First-principles data

MgHgSn2As3P [P1, triclinic]
functional: HSE06
E_mix (ref. MgHgSn2As4 and MgHgSn2P4, both I-4): 2.075 meV per atom